Within PET-OMat-S (machine-learned potential), Sn3Ge8C (Pm) is found to have an atomic volume of 24 Å³/atom.
Ag2PbGeO4 (P-3m1) (at 2 GPa) was studied in DFT-LDA, where its density of states N(E) averaged over approximately EF ± 0.2 eV equals 0.365 states/eV per atom.